Q: What does GGA-PBEsol give for VNbO4 in I-4m2?
A: The V/N is 12.0 Å³/atom.

Q: What does r²SCAN give for ordered GeTe0.5Se0.5 in Pm?
A: The V/N is 26.1 Å³/atom.

Task: estimate the PET-OMat-S (machine-learned potential) result for MoRh in P-6m2.
Answer: V/N 14.8 Å³/atom

Task: estimate the GGA-PBE result for In2Ga4AlAuSb8 in Cm.
Answer: V/N 31.6 Å³/atom